Crystal & Symmetry & Case & Theory & Remark & Result \\
\hline
clean (100) surface of silicon with buckled dimers in a p(2×2) arrangement & - & one impact of a neutral 25 eV Ar atom, tilted 55° from normal incidence, impact parameter 0.80 Å relative to the outermost Si and 1.31 Å relative to Si 1.4 Å under the top, 0 K, depth referenced to the highest host atom (negative above) & r²SCAN molecular dynamics & one trajectory, not a mean & distance from the projectile to the nearest atom at 43.6 fs 2.74 Å; distance from the projectile to the nearest atom at 72.8 fs 2.42 Å; distance from the projectile to the nearest atom at 102.1 fs 3.20 Å; distance from the projectile to the nearest atom at 131 fs 2.98 Å; distance from the projectile to the nearest atom at 160.1 fs 3.90 Å \\
amorphous oxide with a metal composition of In:Ga:Zn = 1:1:2 & - & O atom (bonded to 1 Ga and 2 Zn; to 1 In, 1 Ga and 1 Zn without the defect; 2.45 Å from the defect) at an O vacancy (charge 0; the missing O was bonded to 1 In and 2 Zn; nearest metals Zn at 1.9 Å, Zn at 2.0 Å, Ga at 2.7 Å, In at 2.7 Å and Zn at 3.5 Å) & HSE06 on r²SCAN geometries & such values missed their lab check; a learned potential made the glass & electric quadrupole coupling constant C_Q of the O-17 nucleus 5.77 MHz \\
amorphous indium zinc oxide with an atomic In:Zn ratio of 1:2 & - & O atom (neighbours Zn at 1.88 Å (which has 3 O), In at 2.16 Å (5 O), In at 2.23 Å (6 O), In at 2.51 Å (6 O); 2.62 Å from the defect) at an O vacancy (charge +2; the missing O was bonded to 2 In and 2 Zn; nearest metals In at 2.2 Å, Zn at 2.3 Å, Zn at 2.4 Å, In at 2.6 Å and Zn at 3.4 Å), broadening width 1 eV, energies corrected to reproduce the experimental peak in ZnO & r²SCAN with half a core hole & not checked against measurements; a learned potential made the glass; includes a lasting rearrangement of the glass & O K-edge absorption cross section at the 1st of 4 peaks 0.96 Mb; σ_peak (O K-edge, 2nd of 4 peaks) 0.84 Mb; σ_peak (O K-edge XAS, peak 3 of 4) 0.81 Mb; σ_abs at the 4th of 4 O K-edge maxima 0.54 Mb \\
outdiffusion of atomic fluorine at the silicon/titanium-terminated Ti5Si3(0001) surface & - & 2.1 F nm⁻², initial state: lowest-energy site 2.15–4.3 Å deep, final state: lowest-energy site ≤ 2.15 Å deep & r²SCAN+rVV10 on rescaled rev-vdW-DF2 geometries & not checked against measurements; the slab may have a lower magnetic state & overall activation energy (no ZPE) 2.05 eV \\
diamond (C) & - & O_C-Be_C associate, total magnetization (μB): 1 for q = +1, 0 for q = 0 & hybrid DFT (HSE06) & such energies were too low in their lab check & classical (Franck-Condon) emission energy for radiative electron capture at charge +1 4.57 eV; vertical optical transition energy for electron ionization at q = 0 5.20 eV; classical (Franck-Condon) emission energy for radiative hole capture at charge 0 0.10 eV; Franck-Condon photoionization energy for hole release from charge +1 0.72 eV \\
amorphous Pd80Si20 with one added Si atom & - & optimized from starting points in the largest free-volume pockets, avg. over sites & RPBE on r²SCAN geometries & not checked against measurements; a learned potential made the glass; some hops end in hardly any well & E_sol at the saddle point of the easiest hop, referenced to bulk Si -0.60 eV \\
single-layer GaSe-structured InTe atop a polar single layer of α-In2Se3-structured Ga2Se3 & - & √3×√3 on 2×2 cells, rotated by 30°, the polar layer strained to fit, as the polar layer's dipole switches from away from GaSe-type InTe to toward it & rev-vdW-DF2 & not checked against measurements; sensitive to the choice of valence shells & change in total energy per unit area 1.05 meV/Å² \\
β-Ga2O3 & C2/m & interstitial C, charge +1, spin 1/2, about C1 symmetry, nucleus: Ga with 6 O at 1.91 to 2.10 Å, 2.76 Å from the atom with the most spin & r²SCAN on HSE06 geometries & this charge is never the stable one & e²qQ/h for ⁶⁹Ga 14.2 MHz; atomic spin population (Voronoi partitioning) 0.008 electrons \\
Y2Si2O7 in the amorphous state & - & one Ne atom, deepest energy well in a single cell, centered 2.57 Å from the closest atom of the undisturbed matrix, with a closest contact of 2.63 Å between Ne and O & r²SCAN+rVV10 & not checked against measurements; a learned potential made the glass & incorporation energy relative to the isolated gas species (negative if bound) -0.07 eV; ΔZPE of dissolution 0.02 eV \\
amorphous HfO2 with 6.7 OH per nm² & - & C atom (in a molecule with no bond to the surface; bonded to H, N and C; one of 2 alike) of intact adsorbed pyrrole, coverage 0.84 per nm² & PBEsol ΔSCF on r²SCAN+rVV10 geometries & its lab check passed, but had no case like this; one small patch, and a learned potential made the glass & C 1s BE (vs. E_vac of the adsorbate-free surface, one-point calibration to experiment) 289.87 eV \\
TiC & Fm-3m & P trapped at a vacancy of C, P in 6-fold Ti coordination & RPBE on rescaled r²SCAN geometries & not checked against measurements; the lowest interstitial has a host atom off its site, which may take a high barrier to reach; in the undisturbed crystal it would dissolve less, bind to vacancies more strongly and perhaps move faster & Eb of interstitial P to the vacancy (no ZPE, Eb > 0 for attraction) 3.38 eV; zero-point-corrected vacancy binding energy E_bind of interstitial P (ZPE from r2SCAN, positive when binding is favorable) 3.37 eV \\
HfSiO4 & I41/amd & Mn_Hf center, charge -1, spin 2, about C2v symmetry, nucleus: O with 1 Si at 1.61 Å, 1 Hf at 2.07 Å and 1 Mn at 2.22 Å, 2.22 Å from the atom with the most spin, mean of 2 alike & hybrid DFT (HSE06) & - & p-projected spin magnetization within the atom's PAW sphere 0.028 electrons \\
amorphous indium gallium oxide with an atomic In:Ga ratio of 1:2 & - & Ga atom (bonded to 5 O at 1.86 to 2.02 Å), non-defective cell, melt-quench realization 3 & r²SCAN with semicore states & such values missed their lab check; a learned potential made the glass & nuclear quadrupole coupling constant C_Q of ⁷¹Ga 28.5 MHz \\
gas-phase oxidative addition of N2H4 to the Ir amidinate Ir(Me-amd)(CO)2 to give Ir(Me-amd)(NH2)2(CO)2 & - & Me-amd: N,N'-dimethylacetamidinate & ωB97M-V//ωB97X-D3(BJ) & spin-contaminated & κ_Eck at 100 °C for the highest-lying TS 1.6; κ_Eck at 200 °C for the highest-lying TS 1.3; κ_Eck at 300 °C for the highest-lying TS 1.2; κ_Eck at 400 °C for the highest-lying TS 1.1 \\
Y_i in Si-rich a-SiN:H with 13 at.% H & - & +1 charge state, average over supercells & HSE06 on r²SCAN geometries & not checked against measurements; the glass is a bond-switching model & effective migration barrier over 10 Å, measured from the lowest site 3.46 eV \\
hydroxylated wurtzite ZnO(0001), with 5.6 bridging OH per nm² & - & reaction OH* + NH3 → NH2* + H2O (surface group's replacement), 1.08 nm² cell & RPBE//r²SCAN+rVV10 & not checked against measurements; the polar slab has an unscreened field; the product isn't quite the equation's & forward reaction barrier from the adsorbed state 0.42 eV; apparent barrier referenced to separated reactants -0.29 eV; activation energy of the reverse reaction starting from the adsorbed products 0.00 eV; Ea,overall incl. desorption (largest energy increase from any state to a later one) 1.07 eV \\
silicon nitride wet-etch step in which aqueous F⁻ with NH4⁺ breaks the Si-N bond of the model cluster Si(NHSiH3)2(OH)-NHSiH3 & - & with 3 extra water molecules treated explicitly, 1 mol L⁻¹ preassembled etchant, via an associative pathway & LC-ωPBE-D3(BJ)/SMD//B3LYP-D4 & this method missed its lab check; the change with temperature is unreliable; ωB97M-V's Si-N barriers are far below those from measured etch rates & log₁₀(k_TST/s⁻¹) per bond (80 °C, [preassociated etchant] = 1 M) 3.8 \\
GaInZnO4 & R3m & Gd_Ga center, single-mode relaxation time approximation, ordered lattice, neutral defects, n_def = 1e20 cm⁻³, T = 300 K & HSE06 (partly with r²SCAN force constants) + T-matrix and Boltzmann transport & the same calculation in r2SCAN missed its lab check; the real, disordered material conducts heat much less well & phonon frequency at 50% thermal conductivity accumulation 1.4 THz; phonon mean free path (MFP) at which cumulative κ reaches 50% of the total 210 nm \\
bulk diffusion of Br in Rh & - & - & RPBE & the same calculation in r2SCAN missed its lab check & Em of the substitutional Br–Rh vacancy pair 2.00 eV \\
amorphous indium zinc oxide with an atomic In:Zn ratio of 1:3 & - & O atom (bonded to 1 In and 3 Zn; 3.19 Å from the defect) at an O vacancy (charge 0; the missing O was bonded to 2 In and 2 Zn; nearest metals Zn at 1.8 Å, In at 2.2 Å, In at 2.2 Å, Zn at 2.4 Å and Zn at 3.1 Å) & DFT (r2SCAN) & not checked against measurements; a learned potential made the glass; it may ionize in a larger cell; with the core hole its sign may differ & initial-state contribution to the O 1s binding energy shift from the average over O atoms in the defect-free film 0.23 eV; initial-state O 1s core-level binding energy shift relative to the same atom in the defect-free structure 0.06 eV \\
wurtzite GaN & - & K_Ga center, total magnetization (μB): 1 for q = +1, 2 for q = 0 & hybrid DFT (HSE06) & the spin is unsure; may be a broken-symmetry spin state; the carrier's state changes on the way, so the curve is extrapolated; the carrier changes its orbital on the way; from an extrapolated curve; such barriers missed their lab check, and real ones can be far lower & classical electron-capture energy barrier from the crossing of the configuration-coordinate curves, initial charge +1 1.45 eV \\
zinc-blende GaP & - & Be_Ga center & DD-RSH-CAM & - & Be–P nearest-neighbour bond length for charge -1 2.20 Å; beryllium displacement from the lattice site in the -1 charge state 0.04 Å \\
amorphous In2O3 & - & In atom (neighbours O at 2.08, 2.17, 2.17 and 2.34 Å; H at 1.76 Å; nearest metal In at 2.99 Å; 1.76 Å from the defect) at an O vacancy with one H 2.1 Å away (charge -1; as H on metal; the missing O was bonded to 3 In; the metals nearest to the vacant site are In at 1.6 Å, In at 1.8 Å, In at 2.1 Å, In at 3.6 Å and In at 3.8 Å) & DFT (r2SCAN) & such values missed their lab check, which had only other elements; a learned potential made the glass; it may ionize in a larger cell; metals trap two of the electrons, and in HSE06 such forms are almost never as stable as charge +1 & quadrupole coupling constant C_Q of ¹¹⁵In -424 MHz; EFG asymmetry parameter η 0.53 \\
reaction AlH3(N(CH3)3)* → AlH2(N(CH3)3)* + H* on Al-terminated Al3Ta(110) precovered with 7.2 Br per nm² & - & A = 1.4 nm² & RPBE//rev-vdW-DF2 & the surface itself rearranges; the layer has a lower arrangement that the search missed; may include a further rebuilding of the surface; the reactant is unbound in this method, so this means little & activation energy (Ea) relative to the adsorbed reactant state 1.05 eV \\
shorted capacitor of wurtzite Al0.67Sc0.33N (0001) on Pt(111) and under Hf-ended HfN(111) & - & 8 cation planes thick, ordered alloy with zigzag chains of the rarer cation, fcc Pt and rock-salt HfN strained to fit the film, abrupt single-domain model & r²SCAN+rVV10 & not checked against measurements & lower principal strain of the bottom electrode to fit the film (positive if tensile) 1.3 %; higher principal strain of the bottom electrode to fit the film (positive if tensile) 1.8 %; lower principal strain of the top electrode to fit the film (positive if tensile) 2.0 %; higher principal strain of the top electrode to fit the film (positive if tensile) 2.5 % \\
α-quartz SiO2(0001) with Si–O–Si bridges closing the surface and no hydroxyls & - & N atom (in C2H6N; bonded to 2 C, and to Si of the surface) of the adsorbed product of the step SiMe3(NMe2) → SiMe3* + NMe2*, coverage 0.70 × 10¹⁴ cm⁻² & r²SCAN ΔSCF on r²SCAN+rVV10 geometries & not checked against measurements; the product may have lower forms & EB(N 1s) − EB(N 1s of N bonded to 2 C and one Si in SiMe3(NMe2) gas) 0.41 eV; ΔBE_initial(N 1s) vs. N bonded to 2 C and Si in SiMe3(NMe2)(g) 1.32 eV; N 1s final-state shift relative to N bonded to 2 C and Si in gas-phase DMATMS -0.91 eV \\
gaseous Mo(NH2) & - & name: amidomolybdenum & G0W0@ωB97X-D3(BJ)//ωB97X-D3(BJ) & not checked against measurements; a structure keeps a stray imaginary mode & IE of occupied level 1, numbered from the top with degenerate levels merged 6.8 eV; IE of occupied level 2, numbered from the top with degenerate levels merged 7.4 eV; IE of occupied level 3, numbered from the top with degenerate levels merged 8.3 eV; IE of occupied level 4, numbered from the top with degenerate levels merged 9.0 eV; IE of occupied level 5, numbered from the top with degenerate levels merged 10.1 eV; IE of occupied level 6, numbered from the top with degenerate levels merged 12.3 eV \\
wurtzite AlN & P63mc & Be on Al's site next to Mg on Al's site, charge 0, spin 1, about C1 symmetry, nucleus: N with 3 Al at 1.88 to 1.89 Å, with the most spin & r²SCAN on HSE06 geometries & - & ¹⁴N nuclear quadrupole coupling constant 5.47 MHz; atomic spin population (Voronoi partitioning) 0.730 electrons \\
BF3 adsorbate on a clean In0.5Ga0.5As(110) substrate & - & molecular adsorbate, areal density 0.69 nm⁻² & r²SCAN+rVV10 & the alloy is an ordered stand-in & shortest B-As bond length between adsorbate and surface 2.27 Å; largest change in B–F bond distance upon adsorption 0.092 Å \\
adsorbate-free W (110) facet & - & surface W atom (bonded to 10 W, and to C of the adsorbate; 0.1 Å above the adsorbate-free surface's top heavy atom; one of 2 alike) beside the adsorbed product of the step Ni(CO)4 → Ni(CO)3* + CO*, coverage 0.88 × 10¹⁴ cm⁻² & r²SCAN+rVV10 & the product may have lower forms & length of the shortest tungsten–tungsten bond 2.71 Å; maximum W–W bond length 3.19 Å; tungsten–carbon bond distance to the adsorbate 1.99 Å \\
a bilayer of SnSSe (Se-Sn-S from the bottom) on SnSSe (S-Sn-Se from the bottom) with its upper layer shifted 1/6 of the cell's long diagonal from AbC CaB stacking & - & sites lettered from the bottom, anions in capitals, AbC AbC is at 1/3 & r²SCAN+rVV10 & not checked against measurements & total energy relative to the AbC AbC-stacked bilayer 48.17 meV per unit cell; van der Waals gap (distance between facing atomic planes) 3.594 Å \\
interstitial oxygen near the interfaces of a Hf0.5Zr0.5O2/SiO2 bilayer dielectric on Si(001) & - & in amorphous SiO2, 0.9 Å from interface 1 (SiO2 on the top Si(001) surface), bonded to 2 Si for q = +1 and 2 Si for q = -2 & TASK & one site in one model; its rebonding leaves an atom further out short of a bond; the defect moves or rebonds away from this site; not converged with the cell's size; its depth differs with its charge; the same calculation in HSE06 missed its lab check & effective correlation energy U_eff at charge state -1 -2.23 eV \\